Calculated properties

compound  system  functional  remark  ΔEa,app (covered − clean), with gas-phase reference states [eV]
bond cleavage in HCOOH* to yield COOH* and H* on Ir(211) with an acetylacetonate adlayer of 1.6 ligands nm⁻²  1.82 nm² cell, acac: acetylacetonate  optB88-vdW//rev-vdW-DF2  the same calculation in rev-vdW-DF2 missed its lab check on clean surfaces' barriers; the layer has a lower arrangement that the search missed; counts from the reactant's rearranged layer; the top may be too high, as its layer is in a higher form than the reactant's; the search may have missed a lower arrangement of the layer; the clean surface's cell may differ in width; the clean surface's value is doubtful  0.25
reaction Ru(EtCp)(dmpd)* → Ru(EtCp)* + dmpd* on Ru(10-15) precovered with 11.8 H per nm²  1.69 nm² cell, dmpd: 2,4-dimethylpentadienyl  RPBE//rev-vdW-DF2  the clean surface was searched harder than the layer  1.96
*MoF₆ → *MoF₅ + *F on Mo(110) predosed with oxygen to 10.7 atoms nm⁻²  slab cell with a surface area of 1.12 nm²  RPBE//rev-vdW-DF2  the layer has a lower arrangement that the search missed; the layer rearranges into a higher form than its reference, and a lower one may exist; the clean surface's value is doubtful  1.36
reaction Rh(acac)(cod)* → Rh(cyclo[CCH2CH2CHCHCH2CH2CH])(acac)* + H* on Rh(211) precovered with 7.9 NH per nm²  1.78 nm² cell, acac: acetylacetonate, cod: 1,5-cyclooctadiene  RPBE//rev-vdW-DF2  the surface itself rearranges; the layer rearranges into a higher form than its reference, and a lower one may exist; the clean surface was searched harder than the layer; it binds differently on the clean surface  2.43